DFT results

* calcium scandium tantalum oxide Ca2ScTaO6 in P2_1/m: r²SCAN (remark: without LO-TO splitting) highest optical phonon frequency at Γ 828 cm^-1
* tetragonal Ge<sub>3</sub>SiS<sub>8</sub> in I-4: r²SCAN (remark: without LO-TO splitting) highest optical phonon frequency at Γ 573 cm^-1
* tetragonal Be<sub>2</sub>Si<sub>2</sub>C<sub>3</sub> in I-4m2: r²SCAN (remark: without LO-TO splitting) highest optical phonon frequency at Γ 974 cm^-1
* tetragonal CdHgSi<sub>2</sub>As<sub>4</sub> in I-4: HSEsol (remark: without LO-TO splitting) highest optical phonon frequency at Γ 401 cm^-1
* orthorhombic Ta<sub>2</sub>ZnO<sub>6</sub>: r²SCANh (remark: without LO-TO splitting) highest optical phonon frequency at Γ 905 cm^-1
* monoclinic VGaO<sub>4</sub> in P2/c: HSEsol (remark: without LO-TO splitting) highest optical phonon frequency at Γ 1057 cm^-1
* orthorhombic NbFeO<sub>4</sub> in Pmmn: r²SCAN+U (remark: without LO-TO splitting) highest optical phonon frequency at Γ 826 cm^-1; vs experimental value: NbFeO4 (monoclinic, P2/c): highest zone-centre phonon = 818 cm⁻¹ (Ag, highest Raman-active mode, Raman spectroscopy)
* rhombohedral Ti<sub>7</sub>ZrCd<sub>2</sub>Hg<sub>6</sub>O<sub>24</sub> in R3: r²SCANh (remark: without LO-TO splitting) highest optical phonon frequency at Γ 820 cm^-1